Simulation summary

Calculations on α′-Ag3In (space group Pm-3m, #221) (ε_biax = -1.5% in the (001) plane) with PBEsol yield a density of states within about 0.2 eV of the Fermi energy of 0.290 states/eV per atom, an average electron speed at the Fermi level of 11.92 10⁵ m/s, a direction-averaged Drude plasma frequency of 8.466 eV, a ħω_p,ab of 8.510 eV, an ωp ∥ c of 8.378 eV and a bulk resistivity × MFP, directional mean of 9.012 10⁻¹⁶ Ω m².